Simulation summary

[r2SCAN+rVV10//rev-vdW-DF2] reaction of adsorbed MoNBr2 with adsorbed H to produce adsorbed MoNBr and HBr on the Mo/N-terminated (001) surface of β-Mo2N (remark: the same calculation in rev-vdW-DF2 missed its lab check; no saddle, and the path may rise further): top of the proposed energy profile, referenced to the individually adsorbed reactants = 2.62 eV